Task: estimate the HSE06 on r2SCAN geometries result for an H atom (of a hydroxyl; nearest O at 0.974 and 2.37 Å; its O has Ga at 1.95 Å (which has 4 O), In at 2.29 Å (6 O)) at interstitial H (charge -1; as a hydroxyl; nearest metals Ga at 2.4 Å, In at 2.5 Å, Zn at 2.6 Å, In at 2.7 Å and Zn at 2.7 Å) in a-InGaZnO₄ obtained at a quenching rate of 270 K ps⁻¹ (remark: such values missed their lab check, which had only other elements; a learned potential made the glass; it may ionize in a larger cell; metals trap two of the electrons, and in HSE06 such forms are almost never as stable as charge +1; includes a lasting rearrangement of the glass).
Answer: C_Q (e²qQ/h) of ²H 0.275 MHz and electric field gradient asymmetry parameter 0.06

Q: What does HSE06 give for a vacant N site complexed with a vacant B site in h-boron nitride (#194) (at the measured lattice, charge -1, spin 1/2, about C2v symmetry, nucleus: N with 2 B at 1.39 to 1.40 Å, with the most spin, mean of 2 alike)?
A: The ¹⁴N A-tensor eigenvalue of smallest magnitude is 86.8 MHz, the ¹⁴N HFC principal value Aii (second largest in magnitude) is 90.0 MHz, the ¹⁴N HFC tensor principal value of greatest magnitude is 155 MHz and the core-polarization contribution to the ¹⁴N isotropic hyperfine coupling constant is -21.5 MHz.

Task: estimate the rev-vdW-DF2 result for the reaction Ru(C6H6)(tmm)(g) + 4 CH3CH2OH(g) → Ru(s) + 4 CH3CHO(g) + 5 C2H4(g) (tmm: trimethylenemethane) (remark: this method missed its lab check, putting depositions too far uphill).
Answer: ZPE-uncorrected reaction energy (electronic energies only) 3.05 eV, reaction free energy at 200 °C with each gas at 1 bar -0.92 eV, reaction free energy at 300 °C with each gas at 1 bar -1.63 eV and reaction free energy at 400 °C with each gas at 1 bar -2.33 eV

Q: What does ωB97X-D3(BJ) give for gaseous NbF4(NCO) (name: tetrafluoro(isocyanato)niobium)?
A: The shortest distance from the central niobium atom to a ligand fluorine atom is 1.842 Å, the maximum Nb–F distance (central atom to ligand) is 1.869 Å, the Nb–N separation is 1.929 Å, the smallest F–Nb–F bond angle is 88 degrees, the maximum F-Nb-F angle is 169 degrees and the smallest ∠(F–Nb–N) is 96 degrees.

Task: estimate the r2SCAN+rVV10 result for the band of the Ge-H stretch of GeH bonded to three Ge (4 modes per cell) on 2×1-reconstructed (100) face of germanium with each row consisting of identically oriented OH–Ge–Ge–H dimers (in-plane cell area of 1.3 nm²).
Answer: avg. bond length (stretching bonds) 1.540 Å and Cartesian force constant of the bonded pair projected onto the bond axis 15.2 eV/Å²

Q: What does HSE06 ΔSCF on r2SCAN+rVV10 geometries give for a Zn atom (bonded to 4 O) of gaseous bis(acetylacetonato)zinc (Zn(acac)2) (single molecule in vacuum) (remark: its lab check passed, but lacked some of these elements; its calibration, in a metal, may not carry over)?
A: The Zn 2p3/2 CEBE (vs. vacuum, calibrated to one measured line) is 1027.14 eV.

Q: What does HSE06 + one-dimensional multiphonon theory give for In on Zr's site in monoclinic ZrO2 (P21/c) (net spin 1 μB at charge 0 and 0 μB at charge -1) (remark: the same atoms are lower as another defect; the host also self-traps holes; from an extrapolated curve; near or past the s-wave limit, so it only shows fast capture; such values missed their lab check badly, and real capture can be far faster)?
A: The direct multiphonon-emission cross section for valence-band hole capture at 300 K, q = -1 is 9.5e-14 cm², the direct multiphonon-emission cross section for valence-band hole capture at 150 K, q = -1 is 1.1e-13 cm², the direct multiphonon-emission cross section for valence-band hole capture at 450 K, q = -1 is 9e-14 cm², the Cp (300 K, direct multiphonon capture, defect charge q = -1 before capture) is 6.1e-07 cm³/s and the activation energy of the hole capture cross section near 300 K for charge state -1 is 0.00 eV.

Task: estimate the ωB97M-V//ωB97X-D3(BJ) result for the gas-phase dissociative electron attachment e⁻ + Ni(allyl)2 → Ni(allyl)⁻ + allyl (remark: not checked against measurements).
Answer: minimum energy thermochemically required for the reaction at 0 K 2.70 eV

Q: What does DD-PBE0 give for vacant O site in amorphous In–Ga–Zn oxide (In:Ga:Zn = 1:1:2) (sample #4, 162 atoms) (remark: a learned potential made the glass; not checked against measurements)?
A: The +2/0 transition level depth below the conduction band edge, from the global-minimum site of each charge state is 0.52 eV.

Task: estimate the r2SCAN+rVV10 result for Pca21-phase Hf₀.₅Zr₀.₅O₂ with W on 6.25% and vacancies on 3.12% of the cation sites, the vacancies compensating the dopant charge (zero stress, one Zr₁₅Hf₁₄W₂O₆₄ SQS supercell, coherent switching path through the t-phase) (remark: the tetragonal structure is distorted).
Answer: mean anion displacement relative to the cations 0.580 Å and path-averaged dynamical charge of the anion -1.95 e

Q: What does rev-vdW-DF2 give for the dissociation of adsorbed CH₃C(O)O into adsorbed CH₃CO and O on Cu(111) (remark: not checked against measurements)?
A: The ΔE of reaction with adsorbates at infinite separation is 1.58 eV.

Q: What does CCSD(T)//PBE0-D3(BJ) give for the gas-phase reaction Ga(nBu)Cl2 → GaCl2 + nBu (remark: not checked against measurements)?
A: The ΔH_diss(298 K) of the bond is 312.0 kJ mol⁻¹.

Q: What does r2SCAN with HSE06 band edges give for a K interstitial in zinc oxide (remark: a lower state may be missing)?
A: The maximum stable charge state is 1 e and the lowest value of q among the stable charge states is 0.00 e.

Q: What does r2SCAN+rVV10 give for the band of the bend of CH bonded to two C and Ru (mixed with the C-C stretch of CH bonded to two C and Ru; the 4th highest in wavenumber of 5 such; 2 modes per cell) at the reacting site after the step O-H* + RuCp2 → O-Ru(C5H5)* + CpH on α-cristobalite SiO₂(101) with a single-silanol density of 4.9 nm⁻² (in-plane cell area of 1.6 nm²) (remark: such values missed their lab check in r2SCAN+rVV10; the product may have lower forms)?
A: The lowest harmonic frequency in the band is 989 cm⁻¹ and the ω_harm (highest mode of the band) is 1011 cm⁻¹.

Q: What does optB88-vdW//rev-vdW-DF2 give for detachment of OH from surface-bound Mo(OH), with both OH and Mo staying adsorbed, on Mo(321) (remark: the same calculation in rev-vdW-DF2 missed its lab check)?
A: The Ea from the adsorbed reactant is 0.48 eV.

Task: estimate the ωB97X-D3(BJ) result for gaseous S(OH)(OiPr) (name: hydroxo(isopropoxo)sulfur).
Answer: S partial atomic charge (Hirshfeld) 0.12 e, charge on the hydroxy group from Hirshfeld population analysis -0.06 e and net Hirshfeld charge on the OiPr ligand -0.05 e